{"formula": "amorphous oxide with a metal composition of In:Ga:Zn = 2:1:3", "case": "In atom (bonded to 7 O; 3.92 Å from the defect) at interstitial H (charge +1; as a hydroxyl; nearest metals Zn at 2.3 Å, In at 2.3 Å, Zn at 2.4 Å, Ga at 2.7 Å and Zn at 3.0 Å)", "xc": "r2SCAN", "remark": "such values missed their lab check, which had only other elements; a learned potential made the glass; the sign means little, as η is near 1", "nuclear quadrupole interaction constant C_Q(¹¹⁵In) [MHz]": 170, "EFG asymmetry parameter η": 0.90}
{"formula": "amorphous oxide with a metal composition of In:Ga:Zn = 4:1:1", "case": "In atom (bonded to 5 O; 2.42 Å from the defect) at an O vacancy (charge +2; the missing O was bonded to 3 In and 1 Ga; nearest metals In at 2.2 Å, Ga at 2.2 Å, In at 2.4 Å, In at 2.7 Å and Zn at 3.0 Å)", "xc": "r2SCAN", "remark": "such values missed their lab check, which had only other elements; a learned potential made the glass; includes a lasting rearrangement of the glass", "nuclear quadrupole interaction constant C_Q(¹¹⁵In) [MHz]": 310, "EFG asymmetry parameter η": 0.88}
{"formula": "amorphous oxide with a metal composition of In:Ga:Zn = 2:1:2", "case": "In atom (bonded to 6 O; 3.41 Å from the defect) at interstitial H (charge +1; as a hydroxyl; nearest metals Ga at 2.3 Å, Zn at 2.5 Å, In at 2.5 Å, Ga at 2.6 Å and Zn at 2.9 Å)", "xc": "LAK on r2SCAN geometries", "remark": "such values missed their lab check, which had only other elements; a learned potential made the glass", "nuclear quadrupole interaction constant C_Q(¹¹⁵In) [MHz]": 335}
{"formula": "In-Zn-O in the amorphous phase (In:Zn at. ratio 2:1)", "case": "In atom (bonded to 6 O; to 5 O without the defect; 2.10 Å from the defect) at an O vacancy (charge +2; the missing O was bonded to 3 In and 1 Zn; nearest metals Zn at 1.9 Å, In at 2.1 Å, In at 2.4 Å, In at 2.9 Å and In at 3.3 Å)", "xc": "HSE06 on r2SCAN geometries", "remark": "such values missed their lab check, which had only other elements; a learned potential made the glass; includes a lasting rearrangement of the glass", "nuclear quadrupole interaction constant C_Q(¹¹⁵In) [MHz]": -61}
{"formula": "amorphous oxide with a metal composition of In:Ga:Zn = 10:1:1", "case": "In atom (bonded to 5 O and 1 H; to 6 O without the defect; 2.15 Å from the defect) at interstitial H (charge -1; as H on metal; nearest metals In at 1.8 Å, In at 2.1 Å, In at 2.9 Å, In at 2.9 Å and In at 3.2 Å)", "xc": "LAK on r2SCAN geometries", "remark": "such values missed their lab check, which had only other elements; a learned potential made the glass; usually not the lowest form at this charge", "nuclear quadrupole interaction constant C_Q(¹¹⁵In) [MHz]": 175}
{"formula": "amorphous oxide with a metal composition of In:Ga:Zn = 3:1:2", "case": "In atom (bonded to 5 O; 2.99 Å from the defect) at interstitial H (charge -1; as H on metal; nearest metals Ga at 1.8 Å, In at 1.8 Å, Zn at 2.9 Å, In at 3.0 Å and In at 3.3 Å)", "xc": "LAK on r2SCAN geometries", "remark": "such values missed their lab check, which had only other elements; a learned potential made the glass; usually not the lowest form at this charge", "nuclear quadrupole interaction constant C_Q(¹¹⁵In) [MHz]": -279}
{"formula": "amorphous InGaZnO4 of low density (4.75 g/cm³)", "case": "In atom (bonded to 5 O at 2.11 to 2.20 Å), defect-free, quenched sample 3", "xc": "HSE06 on r2SCAN geometries", "remark": "such values missed their lab check, which had only other elements; a learned potential made the glass", "nuclear quadrupole interaction constant C_Q(¹¹⁵In) [MHz]": 308}
{"formula": "In-Zn-O in the amorphous phase (In:Zn at. ratio 1:3)", "case": "In atom (bonded to 6 O; 2.21 Å from the defect) at an O vacancy (charge +2; the missing O was bonded to 4 In; nearest metals In at 2.2 Å, In at 2.5 Å, In at 2.6 Å, In at 2.6 Å and Zn at 2.9 Å)", "xc": "HSE06 on r2SCAN geometries", "remark": "such values missed their lab check, which had only other elements; a learned potential made the glass", "nuclear quadrupole interaction constant C_Q(¹¹⁵In) [MHz]": 335}